Simulation summary

At the r2SCAN+rVV10 level, a surface Cu atom (bonded to 8 Cu, and to C of the adsorbate; level with the adsorbate-free surface's top heavy atom; one of 4 alike) beside reacted W(CO)6 (split into C5O5W (on Cu) and CO (on Cu)) on clean Cu(100) (0.99 nm⁻² coverage) (remark: other products may be lower) shows a shortest bond length Cu-Cu of 2.45 Å, a longest bond length Cu-Cu of 2.55 Å and a bond length Cu-C (to the adsorbate) of 2.10 Å.